First-principles data

monoclinic KSb5S8 (space group Pc) / r2SCAN+rVV10 shifted to the HSE06 gap / calculated absorption onset relative to the band gap 0.05 eV / direct absorption onset at α = 10 μm⁻¹ 2.54 eV / absorption coefficient at 589 nm from direct transitions 0.00 per μm / ideal solar cell efficiency for a 0.5 μm thick absorber with direct absorption only 17.1 %
orthorhombic barium thulium silver selenide (BaTmAgSe3) (space group Cmcm) / r2SCAN+rVV10 shifted to the HSE06 gap (remark: 4f levels left out) / calculated absorption onset relative to the band gap 0.46 eV / direct absorption onset at α = 10 μm⁻¹ 3.66 eV / absorption coefficient at 589 nm from direct transitions 0.00 per μm / ideal solar cell efficiency for a 0.5 μm thick absorber with direct absorption only 9.2 %
monoclinic ordered Rb0.5K0.5FeI4 (space group C2/m) / r2SCAN+U+rVV10 shifted to the HSE06 gap / calculated absorption onset relative to the band gap 0.10 eV / direct absorption onset at α = 10 μm⁻¹ 2.43 eV / absorption coefficient at 589 nm from direct transitions 0.00 per μm / ideal solar cell efficiency for a 0.5 μm thick absorber with direct absorption only 15.5 %
trigonal barium scandium americium oxide (Ba3Sc2AmO9) (space group P-3m1) / r2SCAN shifted to the HSE06 gap / calculated absorption onset relative to the band gap 0.27 eV / direct absorption onset at α = 10 μm⁻¹ 2.61 eV / absorption coefficient at 589 nm from direct transitions 3.3 per μm / ideal solar cell efficiency for a 0.5 μm thick absorber with direct absorption only 22.3 %
ternary skutterudite Rh2Ge3Se3 / r2SCAN shifted to the HSE06 gap / calculated absorption onset relative to the band gap 0.10 eV / direct absorption onset at α = 10 μm⁻¹ 2.08 eV / absorption coefficient at 589 nm from direct transitions 11 per μm / ideal solar cell efficiency for a 0.5 μm thick absorber with direct absorption only 28.3 %
monoclinic calcium gadolinium telluride (CaGd2Te4) (space group P2/m) / r2SCAN+rVV10 shifted to the HSE06 gap / calculated absorption onset relative to the band gap 0.86 eV / direct absorption onset at α = 10 μm⁻¹ 2.36 eV / absorption coefficient at 589 nm from direct transitions 1.2 per μm / ideal solar cell efficiency for a 0.5 μm thick absorber with direct absorption only 12.5 %
monoclinic potassium barium plutonium oxide (K3BaPu2O9) (space group Cm) / r2SCAN shifted to the HSE06 gap / calculated absorption onset relative to the band gap 0.20 eV / direct absorption onset at α = 10 μm⁻¹ 3.93 eV / absorption coefficient at 589 nm from direct transitions 0.00 per μm / ideal solar cell efficiency for a 0.5 μm thick absorber with direct absorption only 8.1 %
triclinic ruthenium molybdenum telluride (RuMo2Te4) (space group P1) / r2SCAN+rVV10 shifted to the HSE06 gap / calculated absorption onset relative to the band gap 0.17 eV / direct absorption onset at α = 10 μm⁻¹ 0.93 eV / absorption coefficient at 589 nm from direct transitions 34 per μm / ideal solar cell efficiency for a 0.5 μm thick absorber with direct absorption only 14.9 %
trigonal lead indium vanadium chloride (PbInVCl6) (space group P312) / r2SCAN+U+rVV10 shifted to the HSE06 gap / calculated absorption onset relative to the band gap 0.01 eV / direct absorption onset at α = 10 μm⁻¹ 3.42 eV / absorption coefficient at 589 nm from direct transitions 1.9 per μm / ideal solar cell efficiency for a 0.5 μm thick absorber with direct absorption only 21.9 %
monoclinic BaAu2GeSe2S2 (space group C2) / r2SCAN+rVV10 shifted to the HSE06 gap / calculated absorption onset relative to the band gap 1.03 eV / direct absorption onset at α = 10 μm⁻¹ 2.95 eV / absorption coefficient at 589 nm from direct transitions 0.44 per μm / ideal solar cell efficiency for a 0.5 μm thick absorber with direct absorption only 13.6 %
monoclinic AgGaOS (space group P21/c) / r2SCAN shifted to the HSE06 gap / calculated absorption onset relative to the band gap 0.44 eV / direct absorption onset at α = 10 μm⁻¹ 3.31 eV / absorption coefficient at 589 nm from direct transitions 0.098 per μm / ideal solar cell efficiency for a 0.5 μm thick absorber with direct absorption only 13.2 %
AgBiTeSe (space group P63mc) / r2SCAN+rVV10 shifted to the HSE06 gap / calculated absorption onset relative to the band gap 0.01 eV / direct absorption onset at α = 10 μm⁻¹ 1.52 eV / absorption coefficient at 589 nm from direct transitions 44 per μm / ideal solar cell efficiency for a 0.5 μm thick absorber with direct absorption only 32.5 %
tetragonal magnesium zinc vanadium oxide (Mg6ZnVO8) (space group P4/mmm) / r2SCAN+U shifted to the HSE06 gap / calculated absorption onset relative to the band gap 2.42 eV / direct absorption onset at α = 10 μm⁻¹ 5.24 eV / absorption coefficient at 589 nm from direct transitions 0.00 per μm / ideal solar cell efficiency for a 0.5 μm thick absorber with direct absorption only 1.1 %
monoclinic potassium sodium rhodium fluoride (K3Na2RhF9) (space group C2/m) / r2SCAN shifted to the HSE06 gap / calculated absorption onset relative to the band gap 0.00 eV / direct absorption onset at α = 10 μm⁻¹ 5.09 eV / absorption coefficient at 589 nm from direct transitions 0.65 per μm / ideal solar cell efficiency for a 0.5 μm thick absorber with direct absorption only 17.5 %
trigonal ordered Cs0.5K0.5SnBi (space group P3m1) / r2SCAN+rVV10 shifted to the HSE06 gap / calculated absorption onset relative to the band gap 0.10 eV / direct absorption onset at α = 10 μm⁻¹ 1.40 eV / absorption coefficient at 589 nm from direct transitions 34 per μm / ideal solar cell efficiency for a 0.5 μm thick absorber with direct absorption only 1.0 %
Ag5Ni2F12 (space group C2/m) / r2SCAN+U shifted to the HSE06 gap / calculated absorption onset relative to the band gap 0.06 eV / direct absorption onset at α = 10 μm⁻¹ 1.62 eV / ideal solar cell efficiency for a 0.5 μm thick absorber with direct absorption only 30.3 %